DFT results

As2 Ca4 S1 (110) (No. 227) was studied in r²SCAN+rVV10 (remark: may be polar), where its surface energy σ equals 0.81 J m-2.